Computed values

Within rigid-ion Morse (force field), rutile GeO2 (under biaxial strain of +2.4% in the (001) plane) is found to have a strain energy Es of 15.34 meV atom⁻¹ and an average in-plane normal stress (+ tensile, − compressive) of 10.21 GPa.

GaAlP2 [P-4m2, #115] (under biaxial strain of +1% in the (001) plane) was studied in GGA-PBE, where its strain energy Es equals 1.600 meV atom⁻¹ and its average in-plane normal stress (+ tensile, − compressive) equals 1.274 GPa.

Ce2GaSb4As [I4mm, #107] (under biaxial strain of -2.4% in the (001) plane) was studied in PET-OMat-S (machine-learned potential), where its strain energy Es equals 11.04 meV atom⁻¹ and its average in-plane normal stress (+ tensile, − compressive) equals -2.857 GPa.

chalcopyrite InGaP2 (+3% biaxial (001) strain at constant perpendicular cell length) was studied in GGA-PBEsol, where its strain energy Es equals 19.59 meV atom⁻¹ and its average in-plane normal stress (+ tensile, − compressive) equals 4.437 GPa.

A 2D sheet of Sn2Ge2P2IBr (ε_biax = +0.75% in plane) was studied in PET-OMAD-S (machine-learned potential), where its strain energy Es equals 0.630 meV atom⁻¹ and its mean normal membrane stress (tension positive) equals 0.595 N/m.

Within SevenNet-l3i5 (machine-learned potential), BaSr2Ru3O9 [Cmmm, #65] (under biaxial strain of -3% in the (100) plane) is found to have a strain energy Es of 17.39 meV atom⁻¹ and an average in-plane normal stress (+ tensile, − compressive) of -6.838 GPa.

In6Ga6TeS2Se9 [P31m, #157] (under biaxial strain of +1.2% in the (0001) plane) was studied in PBE+D3(BJ), where its strain energy Es equals 1.936 meV atom⁻¹ and its average in-plane normal stress (+ tensile, − compressive) equals 1.049 GPa.

MoSSe [P-6m2, #187] (shear strain of +2.25% between the [1-100] and [0001] directions) was studied in GFN1-xTB (tight binding) (remark: doubtful: it relaxed to a cell whose proportions differ from the given one's by over 8%), where its strain energy Es equals 0.187 meV atom⁻¹ and its tangential stress equals 0.135 GPa.

Within GGA-PBEsol, CSi5N8 [I-4] (-1.5% uniaxial strain along [001]) is found to have a strain energy Es of 1.837 meV atom⁻¹ and a uniaxial tensile stress (negative in compression) of -4.324 GPa.

Within MACE-MPA-0 (machine-learned potential), Sn4S3Se [Cmmm] (+0.75% biaxial strain in the (001) plane) is found to have a strain energy Es of 0.721 meV atom⁻¹ and an average in-plane normal stress (+ tensile, − compressive) of 0.595 GPa.

2H-GaAs (under biaxial strain of -1% in the (10-10) plane) was studied in PBEsol+D3, where its strain energy Es equals 2.205 meV atom⁻¹ and its average in-plane normal stress (+ tensile, − compressive) equals -1.573 GPa.

TaNbW5Mo [R3m, #160] (under biaxial strain of +0.8% in the (0001) plane) was studied in r²SCAN, where its strain energy Es equals 2.656 meV atom⁻¹ and its average in-plane normal stress (+ tensile, − compressive) equals 3.570 GPa.

Within PET-OMAD-S (machine-learned potential), PbSrTa2O6 [P4/mmm, #123] (under biaxial strain of -0.75% in the (110) plane) is found to have a strain energy Es of 1.134 meV atom⁻¹ and an average in-plane normal stress (+ tensile, − compressive) of -1.934 GPa.

Within GGA-PBEsol, SrAgSF [P4/nmm] (-2.4% uniaxial strain along [001]) is found to have a strain energy Es of 1.914 meV atom⁻¹ and a uniaxial tensile stress (negative in compression) of -1.271 GPa.

InGaN2 [P3m1, #156] (+2.4% strain along [0001], no Poisson relaxation) was studied in PET-OMAD-S+D3(BJ) (machine-learned potential), where its strain energy Es equals 7.305 meV atom⁻¹ and its uniaxial tensile stress (negative in compression) equals 7.258 GPa.

Within LDA, GeBr4 [P-43m, #215] (under biaxial strain of +3% in the (001) plane) is found to have a strain energy Es of 2.240 meV atom⁻¹ and an average in-plane normal stress (+ tensile, − compressive) of 0.349 GPa.

Al2NP [R3m, #160] (under biaxial strain of +3% in the (0001) plane) was studied in MACE-MPA-0 (machine-learned potential), where its strain energy Es equals 18.17 meV atom⁻¹ and its average in-plane normal stress (+ tensile, − compressive) equals 6.172 GPa.

Nb2TiVSi4 [Pmm2] (+2.4% uniaxial strain along [100], other dimensions held) was studied in MACE-MPA-0 (machine-learned potential) (remark: doubtful: it relaxed to a cell whose proportions differ from the given one's by over 8%), where its strain energy Es equals 6.179 meV atom⁻¹ and its uniaxial tensile stress (negative in compression) equals 5.348 GPa.

LiCuO [I4/mmm, #139] (shear strain of +2.25% between the [110] and [001] directions) was studied in PET-OMAD-S+D3(BJ) (machine-learned potential), where its strain energy Es equals 0.368 meV atom⁻¹ and its tangential stress equals 0.511 GPa.

Within WC, AlAs (under biaxial strain of +1% in the (111) plane) is found to have a strain energy Es of 2.252 meV atom⁻¹ and an average in-plane normal stress (+ tensile, − compressive) of 1.518 GPa.

MgCoO2 [Pmn21, #31] (under biaxial strain of +2% in the (010) plane) was studied in PET-OMat-S (machine-learned potential), where its strain energy Es equals 4.765 meV atom⁻¹ and its average in-plane normal stress (+ tensile, − compressive) equals 3.078 GPa.

Within GGA-PBEsol, CdHgSSe [P3m1, #156] (+1.6% strain along [0001], no Poisson relaxation) is found to have a strain energy Es of 1.657 meV atom⁻¹ and a uniaxial tensile stress (negative in compression) of 1.393 GPa.

Ag6InSi [P4/mmm, #123] (under biaxial strain of +1.5% in the (001) plane) was studied in PET-OMat-S (machine-learned potential), where its strain energy Es equals 0.782 meV atom⁻¹ and its average in-plane normal stress (+ tensile, − compressive) equals 0.270 GPa.

dolomite CaMgC2O6 (under biaxial strain of -2.4% in the (0001) plane) was studied in PET-OMAD-S (machine-learned potential), where its strain energy Es equals 7.910 meV atom⁻¹ and its average in-plane normal stress (+ tensile, − compressive) equals -5.043 GPa.